First-principles data

| Formula | Space group | System | Method | Remark | Specific surface energy [J/m2] |
|---|---|---|---|---|---|
| Cu2HgSnSe2S2 | C2 | (100) surface | DFT (r2SCAN) | - | 0.30 |
| Cs<sub>2</sub>PbSe<sub>2</sub> (11-1) | P2<sub>1</sub>/c | - | r2SCAN+rVV10 | - | 0.21 |
| Ga<sub>4</sub>Ge<sub>2</sub>PtRb (001) | P4/mmm | - | r2SCAN+rVV10 | - | 0.48 |
| Cl<sub>2</sub>Lu (0001) | P6<sub>3</sub>/mmc | - | r2SCAN+D4 | - | 0.08 |
| barium metaniobate (BaNb<sub>2</sub>O<sub>6</sub>) | P-3 | (10-11) surface | DFT (r2SCAN) | - | 0.64 |
| Ag<sub>6</sub>In<sub>12</sub>IrLi<sub>4</sub>Pd<sub>8</sub>Rh (311) | F-43m | - | r2SCAN+rVV10 | - | 1.28 |
| BiMg<sub>5</sub>Pd<sub>5</sub>Rh (001) | Pmmm | - | DFT (r2SCAN) | - | 0.47 |
| BiSn<sub>2</sub>Sr (0001) | R-3m | - | r2SCAN+rVV10 | - | 0.38 |
| K<sub>2</sub>PdS<sub>12</sub>Si<sub>5</sub> (100) | C2/m | - | DFT (r2SCAN) | - | 0.07 |
| MgO<sub>4</sub>Tl<sub>2</sub> (001) | P4<sub>1</sub>22 | - | DFT (r2SCAN) | may be polar | 1.18 |
| Na3Ta8N12 | C2/m | (001) surface | DFT (r2SCAN) | - | 0.99 |
| pyrochlore Y2Ge2O7 | Fd-3m | (111) surface | DFT (PBEsol) | may be polar | 1.61 |